{"compound": "Sc6As2SeS", "space_group": "Pm", "method": "DFT-HSE06", "density of states within about 0.4 eV of the Fermi level [states/eV per atom]": 0.440}
{"compound": "intermetallic MgYCu4", "space_group": "F-43m", "system": "neutral vacant yttrium site (Va_Y), 24 atoms/cell", "method": "DFT (LDA)", "density of states within about 0.4 eV of the Fermi level [states/eV per atom]": 0.498}
{"compound": "intermetallic SrY3Zn4", "space_group": "P4/mmm", "system": "lanthanum-on-strontium substitution (La_Sr), substitution level 1/4", "method": "DFT-HSE06", "density of states within about 0.4 eV of the Fermi level [states/eV per atom]": 0.640}
{"compound": "LaCuO3 (lanthanum copper oxide)", "space_group": "R-3c", "system": "cadmium-on-copper substitution (Cd_Cu), 25% Cd doping", "method": "MN15-L", "density of states within about 0.4 eV of the Fermi level [states/eV per atom]": 0.244}
{"compound": "La4SnPTe2", "space_group": "P2/m", "system": "neutral tellurium on the tin site (Te_Sn), 32 atoms/cell", "method": "DFT-HSE06", "density of states within about 0.4 eV of the Fermi level [states/eV per atom]": 0.335}
{"compound": "Ti2NiSi2 (titanium nickel silicide)", "space_group": "P4/mbm", "method": "DFT (LDA)", "density of states within about 0.4 eV of the Fermi level [states/eV per atom]": 0.599}
{"compound": "In4GaTe3Se2", "space_group": "Cm", "system": "neutral Te vacancy (site 2 of 3), 30-atom cell", "method": "DFT-HSE06", "density of states within about 0.4 eV of the Fermi level [states/eV per atom]": 0.291}
{"compound": "intermetallic SrMg6Al2", "space_group": "P4/mmm", "system": "calcium-on-strontium substitution (Ca_Sr), substitution level 1/4", "method": "MS0", "density of states within about 0.4 eV of the Fermi level [states/eV per atom]": 0.398}
{"compound": "intermetallic Zr2AlFe7Au2", "space_group": "Pm", "system": "large pair separation", "method": "mTASK", "density of states within about 0.4 eV of the Fermi level [states/eV per atom]": 0.611, "spin polarisation near the Fermi level [%]": -37.93, "net spin moment of the cell [μB]": 34.6, "largest spin moment on one atom [μB]": 2.886}
{"compound": "intermetallic NiAgAl3", "space_group": "P3m1", "system": "neutral vacant silver site (Va_Ag), 45 atoms/cell", "method": "N12-SX", "density of states within about 0.4 eV of the Fermi level [states/eV per atom]": 0.172}
{"compound": "MgSc2In", "space_group": "Fm-3m", "system": "neutral Mg-on-Sc antisite, 32-atom cell", "method": "TASK", "density of states within about 0.4 eV of the Fermi level [states/eV per atom]": 0.639}
{"compound": "intermetallic Zr3Pd5", "space_group": "P4/mmm", "system": "neutral vacant zirconium site (Va_Zr) (14-fold site), 32 atoms/cell", "method": "DFT-HSE06", "density of states within about 0.4 eV of the Fermi level [states/eV per atom]": 0.467}